Computed values

Compound & Space group & System & Theory & Remark & Calculated band-gap energy [eV] & expt. \\
\hline
Mo3TiHf2C6 & P63/mcm, hexagonal & - & DFT-r2SCAN & - & 0.00 & - \\
Ca3V12O32B & P1, triclinic & - & DFT-HSE06 & - & 1.95 & - \\
In2AgSbTe2 & I-4m2, tetragonal & - & HSE06+D3 & - & 0.63 & - \\
V7TiHf3BaO24 & P1, triclinic & - & DFT-HSE06 & - & 2.61 & - \\
VAg2LiO4 & I-42m, tetragonal & - & DFT-HSE06 & - & 2.87 & - \\
ordered In0.5Ga0.5Sb & I-42d, tetragonal & - & DFT-HSE06 & - & 0.57 & In0.5Ga0.5Sb (alloy, F-43m): band gap 0.43 eV \\
Ag2Ir3O9 & I23 & - & DFT-r2SCAN & - & 0.00 & - \\
Re6V2NbN6 & P63/mmc, hexagonal & - & DFT-r2SCAN & - & 0.00 & - \\
BaGdB4C4 & P4/mbm & - & DFT-r2SCAN & - & 0.00 & - \\
Zn2SiO4 & I-42d & - & evGW0 & - & 6.08 & Zn2SiO4 (willemite, R-3): band gap 5.4 eV \\
HgY7La2N9 & P4/mmm, tetragonal & - & DFT-r2SCAN & - & 0.00 & - \\
BeCs2SiTe4 & C2, monoclinic & - & DD-RSH-CAM with spin-orbit coupling & - & 2.88 & - \\
LuSc3O6 & R3 & - & DFT-HSE06 & - & 6.19 & - \\
Cu2KBS3 & Pnma, orthorhombic & - & HSE06+D3 & - & 2.83 & - \\
Sn2TiHf2C2 & R-3m, rhombohedral & - & DFT-r2SCAN & - & 0.00 & - \\
Be8Zn3SiTe12 & P1, triclinic & - & r2SCANh & - & 1.05 & - \\
InCuSiS4 & I-4, tetragonal & - & DFT-HSE06 & - & 2.24 & - \\
InLuF6 & Pmn21, orthorhombic & - & DFT-r2SCAN & - & 5.26 & - \\
Cs2Ga2O7B2 & P321, trigonal & - & DFT-HSE06 & - & 5.54 & - \\
MgB2C2 & Cmce, orthorhombic & - & DFT-HSE06 & - & 1.90 & - \\
Mg2CdSb2 & Ibca & start: HSE06 & GW (G0W0@HSE06) & - & 1.24 & - \\
Fe2CaAs2 & I4/mmm, tetragonal & - & DFT-r2SCAN & - & 0.00 & - \\
Cd5Al4S11 & C2 & - & DFT-HSE06 & - & 3.27 & - \\
Ni3Pd & I4/mmm & - & DFT-r2SCAN & - & 0.00 & - \\
ordered PdGa0.5Al0.5Os2As2Te3 & P-1, triclinic & - & DFT-HSE06 & - & 0.74 & - \\
ordered Ba0.5Ca0.5Te & R-3m, rhombohedral & - & an optimally tuned hybrid with spin-orbit coupling & - & 2.51 & - \\
WAcN3 & R3c, rhombohedral & - & DFT-HSE06 & - & 1.75 & - \\
AlTe & C2/m, monoclinic & - & DFT-HSE06 & - & 2.16 & - \\
ordered Mg0.3Zn0.7F2 & P2/m, monoclinic & - & DFT-HSE06 & - & 6.41 & - \\
HfPd5Mg6Br36 & P321, trigonal & - & HSEsol & - & 2.21 & - \\
B3AsO6 & P212121, orthorhombic & - & r2SCAN+rVV10 & - & 5.69 & - \\
Ca4Sm6Pt6H & P-31m & no spin & DFT-r2SCAN & 4f levels left out & 0.00 & - \\